DFT results

[LAK on r2SCAN geometries] InGaZnO₄ quenched into the amorphous state at 270 K ps⁻¹, O atom (bonded to 1 In, 1 Ga and 1 Zn; 3.46 Å from the defect) at an O vacancy holding one H (charge -1; as H on metal; the missing O was bonded to 2 In and 1 Zn; nearest metals In at 1.9 Å, In at 2.0 Å, In at 2.6 Å, Ga at 3.2 Å and Ga at 3.3 Å) (remark: such values missed their lab check; a learned potential made the glass; metals trap two of the electrons, and in HSE06 such forms are almost never as stable as charge +1; includes a lasting rearrangement of the glass): quadrupole coupling C_Q of ¹⁷O = 4.04 MHz